First-principles data

We ran DFT-r2SCAN on Mg at the Ge position (MgGe) in quartz-type GeO2 (total magnetization (μB): 1 for q = -1, 0 for q = -2) (remark: such values missed their lab check) and found that its full width at half maximum of the emission band at 0 K for electron capture at charge -1 is 0.50 eV and its photoluminescence linewidth at 0 K for recombination of a valence-band hole with the defect in charge state -2 is 0.41 eV. When a Zn atom (with a share of the trapped electrons; neighbours O at 2.03, 2.08 and 2.09 Å; nearest metal Ga at 2.50 Å; 1.66 Å from the defect) at an O vacancy holding one H (charge -1; as H on metal; the missing O was bonded to 2 Ga and 1 Zn; nearest metals Zn at 1.7 Å, Ga at 1.7 Å, Ga at 2.1 Å, Zn at 3.4 Å and Ga at 3.5 Å) in amorphous Ga-Zn oxide (Ga:Zn = 1:1) is calculated with DFT-r2SCAN (remark: a learned potential made the glass; metals trap two of the electrons), the change in s-orbital occupation in the atomic sphere relative to the same atom in the defect-free structure is 0.05. When the gas-phase dissociative ionization e⁻ + WOCl4(py) → WCl4(py) + O⁺ + 2 e⁻ (py: pyridine) is calculated with ωB97M-V//ωB97X-D3(BJ) (remark: not checked against measurements), the thermochemical threshold at 0 K is 19.33 eV. We ran RPBE//r²SCAN+rVV10 on the ligand transfer F* + SiHCl(CH3)2 → Cl* + SiHF(CH3)2, which hands Cl to a top Sn atom (originally bonded to 5 O and 1 F) on surface-fluorinated rutile-type SnO2(110) with an areal F density of 9.3 nm⁻² (simulation cell with a 1.29 nm² cross-section parallel to the surface) (remark: r2SCAN+rVV10 missed its lab check on barriers; a lower path may exist; sensitive to the slab's thickness) and found that its reaction barrier with respect to the adsorbed reactant is 1.60 eV, its ΔETS (relative to the separated reactants) is 1.73 eV, its energy barrier of the back reaction from the adsorbed products is 1.93 eV and its overall activation barrier including product desorption (maximum energy increase from any state to a subsequent one) is 1.73 eV. When the Mg–H complex (Mg_B–H_i) in hexagonal BN (at the measured lattice, charge -1, spin 1/2, about Cs symmetry, nucleus: N with 3 B at 1.44 to 1.49 Å, 4.17 Å from the atom with the most spin, mean of 2 alike) is calculated with r²SCAN on HSE06 geometries (remark: this charge is never the stable one), the e²Qq/h (¹⁴N) is 0.44 MHz and the atomic spin population (Voronoi partitioning) is 0.002 electrons. We ran r²SCAN ΔSCF on a Ga atom (with a share of the trapped electrons; neighbours O at 1.85, 1.87 and 1.96 Å; nearest metal Zn at 2.64 Å; 1.7 Å from the defect) at an O vacancy (charge 0; the missing O was bonded to 2 Ga and 1 Zn; nearest metals Zn at 1.6 Å, Ga at 1.7 Å, Ga at 1.7 Å, Ga at 3.2 Å and Ga at 3.7 Å) in amorphous gallium zinc oxide with an atomic Ga:Zn ratio of 5:1 (remark: not checked against measurements; a learned potential made the glass) and found that its ΔEB(Ga 2p) with respect to the pristine-film Ga average is 0.06 eV. When an F atom (bonded to Si of the surface; one of 2 alike) of reacted ClF3 (split into ClFO (with O from the slab, with no bond to the surface) and 2 × F (on Si)) on dried amorphous SiO2, with strained, exposed Si and 1.4 free OH per nm² (coverage 0.69 per nm²) is calculated with PBEsol ΔSCF on r²SCAN+rVV10 geometries (remark: not checked against measurements; one small patch, and a learned potential made the glass; the surface is metastable, as it has a lower form; other products may be lower), the F 1s core-level shift vs. the mean of the 3 F atoms bonded to Cl in gas-phase ClF3 is -0.74 eV. We ran DD-PBE0 on a substitutional fluorine impurity (F_O) in low-density (5.24 g cm⁻³) amorphous InGaZnO4 (at an O site with original Zn–O bonds of 2.02 and 2.04 Å and In–O bonds of 2.22 and 2.23 Å) (remark: a learned potential made the glass; not checked against measurements; one site in one model) and found that its Fermi level, counted upwards from the conduction band minimum, at which the ion takes two electrons and parts into a neutral O vacancy and a distant ion (charge +1) is 0.16 eV. We ran r²SCAN+rVV10 with HSE06 band edges on Pt at the Mg position (PtMg) in Cd1 Mg3 Te4 (space group P-43m, #215) (ordered alloy) (remark: such peaks were too low in GaN) and found that its photoluminescence peak energy for radiative recombination of a valence-band hole with the defect in charge state -1 is 1.39 eV. When Ca at the Mo position (CaMo) in rhombohedral MoS2 is calculated with DFT-HSE06, the shortest Ca–S separation, defect charge 0 is 2.61 Å, the off-centre displacement of the Ca atom at charge 0 is 0.02 Å, the shortest Ca–S separation, defect charge -1 is 2.61 Å and the off-centre displacement of the Ca atom at charge -1 is 0.03 Å. We ran r²SCAN with HSE06 band edges on interstitial Ti (Ti_i) in Al1 As8 Ga7 (space group F-43m, #216) (ordered alloy) (remark: a lower state may be missing; a further charge may be stable) and found that its highest stable defect charge state is 2 e and its minimum stable charge state is 0.00 e. We ran HSE06 on r²SCAN+rVV10 geometries on magnesium and niobium co-doped tetragonal-phase HfO2 (P42/nmc), at 3.12% and 6.25% of cation sites, respectively (stress-free, Hf29Nb2MgO64 SQS supercell, one configuration) (remark: not checked against measurements) and found that its highest occupied state relative to that of the ferroelectric Pca2_1 phase (anion alignment) is -0.19 eV and its CBM relative to the polar Pca21 phase's CBM, anion-aligned is 0.16 eV. We ran HSE06 ΔSCF on r²SCAN+rVV10 geometries on an F atom (bonded to C, and to Hf of the surface) of intact adsorbed CH3F on hydroxylated monoclinic HfO2(-111), with 2.3 terminal OH and 2.3 bridging OH per nm² (coverage 0.76 per nm²) (remark: not checked against measurements) and found that its F 1s core-level shift (CLS) from the line of F bound to C in gas-phase CH3F is -0.33 eV. We ran DFT-r2SCAN on a freestanding [100]-oriented nanowire, 1.7 nm in diameter, of P1 Ta1 (space group I4_1md, #109) (48-atom Ta24P24 repeat unit) (remark: magnetic here, unlike the bulk, perhaps spuriously) and found that its highest atom-resolved magnetic moment is 0.52 Bohr magnetons, its minimum atomic magnetic moment m_min (negative when opposite to the largest moment) is -0.38 Bohr magnetons and its net magnetic moment per 48-atom cell (sum of atomic moments) is 1.15 Bohr magnetons. We ran r²SCAN on HSE06 geometries on the Si–Y complex (SiZr–YZr) in baddeleyite (ZrO2) (charge 0, spin 1/2, about C1 symmetry, nucleus: Zr with 7 O at 2.05 to 2.31 Å, 2.12 Å from the atom with the most spin) (remark: a lower, rearranged state exists; the isotropic part lacks core polarization; in a test radical the isotropic part was over 25% off the all-electron value) and found that its ⁹¹Zr anisotropic hyperfine coupling constant b (A∥ = a + 2b) is -1.28 MHz. We ran ωB97M-V/SMD//B3LYP-D4 on the H3PO4-assisted Si-Ge hydrolysis step in aqueous etching of SiGe (modeled by the SiH(GeH3)(OH)-GeH3 cluster) (3 extra explicit H2O, [etchant] = 1 M, direct route, no adduct) (remark: this method missed its lab check; ωB97M-V's barriers for Ge and SiGe are far above those from measured etch rates) and found that its gas-phase electronic term ΔE‡_gas of the Gibbs energy of activation at 25 °C is 53.9 kJ/mol, its contribution of implicit solvation to the free energy of activation at 25 °C is -19.2 kJ/mol, its ZPE contribution to ΔG‡ at 25 °C is 3.8 kJ/mol, its thermal enthalpy contribution to ΔG‡ at 25 °C is -2.9 kJ/mol and its entropic barrier −TΔS‡ at 25 °C is 61.7 kJ/mol. When the reaction SiCl4* → SiCl3* + Cl* on Si-terminated tetragonal MoSi2(112) precovered with 3.6 (Cp) per nm² (1.65 nm² of surface per periodic cell) is calculated with r²SCAN+rVV10//rev-vdW-DF2 (remark: the same calculation in rev-vdW-DF2 missed its lab check on clean surfaces' barriers; the barrier may be too high, as the path starts above the reactants' lowest state; the layer rearranges into a higher form than its reference, and a lower one may exist; the search may have missed a lower arrangement of the layer; the saddle is mainly another motion than the bond's breaking), the intrinsic activation energy of the surface step, from the adsorbed reactant is 2.77 eV and the TS energy vs. gas-phase reactant is 2.37 eV. We ran r²SCAN+rVV10 on r²SCAN geometries on one impact of a neutral 25 eV He atom on bare W(100) (incident along the normal, on a line that passes 0.90 Å from W at the top and 1.31 Å from W 1.5 Å below the top, slab at 0 K, at the moment of the greatest force on the projectile) (remark: not checked against measurements; one trajectory, not a mean) and found that its E_pot relative to the resting slab plus the isolated projectile is 19.83 eV. When the C–vacancy complex (CO–VO) in β-Ga2O3 (space group C2/m, #12) (at O sites with 3 Ga neighbors (average 1.91 Å) and 4 Ga neighbors (average 2.01 Å), spin moment 0 μB in the +2 charge state and 1 μB in the +1 charge state, with the +2 charge state in a metastable structure) is calculated with DD-r²SCAN (remark: one charge is never the lowest (negative U); such barriers missed their lab check, and real ones can be far lower), the electron capture barrier Eb (classical, CCD, initial charge state q = +2) is 1.24 eV and the non-radiative electron-capture barrier by Marcus theory, starting from charge state +2 is 1.19 eV. We ran DFT-r2SCAN on vacancy-mediated migration of Hf in Al3 Ni2 (space group P-3m1, #164) (occupying the Al lattice site, associated with a missing Al atom) (remark: not checked against measurements; an upper bound; activation energies built on it missed their lab check) and found that its activation energy for migration within the (001) plane is 1.32 eV, its upper bound on the barrier to 3D long-range migration, Em is 1.63 eV and its highest transition-state energy among the impurity hops, referenced to the ground-state impurity–vacancy complex is 0.53 eV. We ran r²SCAN+rVV10//rev-vdW-DF2 on SiH2SiH2SiH2* → SiH2SiH2* + SiH2* on Si-terminated Mo5Si3(110) (remark: not checked against measurements) and found that its energy change of the surface reaction, each species adsorbed on its own is 0.21 eV. We ran RPBE on rescaled r²SCAN geometries on the substitutional Al-W pair (both on Cu sites) in Cu (space group Fm-3m, #225) (108-site supercell, pair separation 4.42 Å, lattice-site separation 4.37 Å, 2 common host neighbors) (remark: the same calculation in r2SCAN missed its lab check on indium's pairs in Cu and Ag) and found that its binding energy (positive for attraction) is 0.059 eV. We ran LAK on r²SCAN geometries on an In atom (bonded to 6 O at 2.16 to 2.47 Å) in amorphous InGaZnO_x (In/Ga/Zn molar ratio 1/4/1) (pristine structure from quench run 4) (remark: such values missed their lab check, which had only other elements; a learned potential made the glass) and found that its ¹¹⁵In C_Q is 249 MHz. We ran DFT-r2SCAN on an Au atom dissolved interstitially in amorphous Si3N4 (q = +1, mean over supercells) (remark: not checked against measurements; a learned potential made the glass; the guest binds to a flaw of the glass in some cells; a lower path may be missing) and found that its migration barrier over 10 Å from the lowest-energy site is 3.87 eV.